Calculated properties

| Compound | Space group | System | Functional | Remark | Result |
|---|---|---|---|---|---|
| Mo$_6$InAs | Pm-3 | neutral arsenic-on-indium antisite defect ($\mathrm{As_{In}}$), supercell of 32 atoms | PBEsol | - | density of states N(E) averaged over approximately E$_F$ ± 0.4 eV 0.555 states/eV per atom |
| Ti$_4$VCrC$_4$ | C2/m | neutral missing titanium atom ($\mathrm{Va_{Ti}}$) (site 1 of 2), supercell of 30 atoms | r2SCAN | - | density of states N(E) averaged over approximately E$_F$ ± 0.4 eV 0.492 states/eV per atom |
| TiPtSe$_4$ | P-3m1 | - | PBE+D3(BJ) | - | density of states N(E) averaged over approximately E$_F$ ± 0.4 eV 0.308 states/eV per atom; Hill-averaged shear modulus G$_H$ 32.79 GPa; Hill-averaged Young's modulus 81.53 GPa; elastic stiffness coefficient c$_{11}$ 135.8 GPa; elastic stiffness coefficient c$_{12}$ 41.38 GPa; elastic stiffness coefficient c$_{13}$ 26.83 GPa |
| ordered Hf$_{0.5}$Zr$_{0.5}$N | P-6m2 | neutral missing nitrogen atom ($\mathrm{v_{N}}$), supercell of 36 atoms | PBE | - | density of states N(E) averaged over approximately E$_F$ ± 0.4 eV 0.288 states/eV per atom |
| Hf$_2$Ti$_5$N$_7$ | P-1 | neutral missing hafnium atom ($\mathrm{v_{Hf}}$), supercell of 28 atoms | PBEsol | - | density of states N(E) averaged over approximately E$_F$ ± 0.4 eV 0.351 states/eV per atom |
| D023 ZrAl$_3$ | - | tin dopant on an aluminum site ($\mathrm{Sn_{Al}}$) (site 1 of 3), 1 in every 30 substituted | r2SCAN | - | density of states N(E) averaged over approximately E$_F$ ± 0.4 eV 0.257 states/eV per atom |
| WHfS$_2$Te$_2$ | P3m1 | bismuth dopant on a tellurium site ($\mathrm{Bi_{Te}}$) (next to 3 W), 1 in every 8 substituted | LDA | - | density of states N(E) averaged over approximately E$_F$ ± 0.4 eV 0.577 states/eV per atom |
| WTaS$_3$Se | P3m1 | neutral tantalum interstitial ($\mathrm{Ta_{i}}$), supercell of 24 atoms | PBE | - | density of states N(E) averaged over approximately E$_F$ ± 0.4 eV 0.317 states/eV per atom |
| RuCuAl$_4$ | I422 | neutral interstitial carbon atom ($\mathrm{C_{i}}$), supercell of 24 atoms | PBEsol | - | density of states N(E) averaged over approximately E$_F$ ± 0.4 eV 0.412 states/eV per atom |
| ScNi2 | Fd-3m | neutral Sc vacancy, 24-atom cell | PBEsol | - | density of states N(E) averaged over approximately E$_F$ ± 0.4 eV 0.874 states/eV per atom |
| Pt$_3$SSe$_5$ | P3m1 | indium dopant on a platinum site ($\mathrm{In_{Pt}}$) (site 2 of 3), 1 in every 12 substituted | vdW-DF-C09 | - | density of states N(E) averaged over approximately E$_F$ ± 0.4 eV 0.225 states/eV per atom |
| PdAu | R-3m | indium dopant on a palladium site ($\mathrm{In_{Pd}}$), +0.8% biaxial strain in the (0001) plane (cubic {111}), 1 in 16 substituted | LDA | - | density of states N(E) averaged over approximately E$_F$ ± 0.4 eV 0.538 states/eV per atom |
| Sr2VTaO6 | P4/mmm | - | LDA | - | density of states N(E) averaged over approximately E$_F$ ± 0.4 eV 0.260 states/eV per atom; near-E$_F$ spin polarization 53.32 %; maximum site-projected spin moment 1.517 μ_B |
| W$_2$PtCuAl$_8$ | P4/mmm | neutral missing tungsten atom ($\mathrm{v_{W}}$) (next to 8 Al and 2 Pt), supercell of 24 atoms | SCAN | - | density of states N(E) averaged over approximately E$_F$ ± 0.4 eV 0.348 states/eV per atom |
| Zr5Ge3 | P63/mcm | Ga substituting for Ge, 16.7% Ga | PBE | - | density of states N(E) averaged over approximately E$_F$ ± 0.4 eV 0.559 states/eV per atom |
| FeSi-type CrSi | - | - | optB86b-vdW | - | density of states N(E) averaged over approximately E$_F$ ± 0.4 eV 0.996 states/eV per atom |
| ordered Ta$_{0.5}$Nb$_{0.5}$Al$_3$ | C2/m | - | PBEsol | - | density of states N(E) averaged over approximately E$_F$ ± 0.4 eV 0.175 states/eV per atom |
| CuPt-ordered InAs$_{0.5}$Sb$_{0.5}$ | - | tellurium dopant on an antimony site ($\mathrm{Te_{Sb}}$), 1 in every 7 substituted | PBEsol | - | density of states N(E) averaged over approximately E$_F$ ± 0.4 eV 0.143 states/eV per atom |
| Ni | I4/mmm | substitutional zinc ($\mathrm{Zn_{Ni}}$), doped with 3.7% zinc and biaxially strained by +1.5% in the (001) plane | PBE | - | density of states N(E) averaged over approximately E$_F$ ± 0.4 eV 1.512 states/eV per atom; near-E$_F$ spin polarization -65.68 %; net spin magnetization integrated over the cell 15.63 μ_B; maximum site-projected spin moment 0.661 μ_B |
| W2SeTe3 | Pm | - | rev-vdW-DF2 | - | density of states N(E) averaged over approximately E$_F$ ± 0.4 eV 0.263 states/eV per atom |
| InAs | R-3m | at a (111) biaxial strain of +0.8% | LAK | doubtful: the k-mesh, or the interpolation on it, may be too coarse | density of states N(E) averaged over approximately E$_F$ ± 0.4 eV 0.484 states/eV per atom |
| W$_2$TiMoSi$_8$ | P-1 | - | PBE | - | density of states N(E) averaged over approximately E$_F$ ± 0.4 eV 0.287 states/eV per atom; excess enthalpy over a mechanical mixture of C2/m WMoSi$_4$ and C2/m WTiSi$_4$ -1.663 meV/atom |
| Sc2CuS3Se | P-6m2 | Sb substituting for Se, 1 in 4 | LDA | - | density of states N(E) averaged over approximately E$_F$ ± 0.4 eV 0.453 states/eV per atom; net spin magnetization integrated over the cell 0.000 μ_B; maximum site-projected spin moment 0.000 μ_B |
| CoSi2 | R-3m | Fe substituting for Co, under -2.25% of biaxial strain in the (111) plane, 1 in 8 | LDA | - | density of states N(E) averaged over approximately E$_F$ ± 0.4 eV 0.401 states/eV per atom |